{"compound": "AlPd3Sc2", "space_group": "P-3m1, No. 164", "system": "neutral missing Pd atom (next to 1 Al, 6 Pd and 7 Sc), calculated in a cell of 48 atoms", "method": "r2SCAN+SOC", "density of states N(E) averaged over approximately EF ± 0.4 eV [states/eV per atom]": 0.544}
{"compound": "Cs2IBr3F2", "space_group": "I4mm, No. 107", "method": "PET-MAD-S 1.6 (machine-learned potential)", "compression modulus [GPa]": 15}
{"compound": "Sn5Ge3Si4", "space_group": "Pm, No. 6", "system": "In dopant on a Sn site (site 5 of 5), 1/10 substitution", "method": "hybrid DFT (HSE06)", "density of states N(E) averaged over approximately EF ± 0.4 eV [states/eV per atom]": 0.092}
{"compound": "In8Mg", "space_group": "I4/mmm, No. 139", "method": "DFT (r2SCAN)", "enthalpy of formation [eV per atom]": -0.02}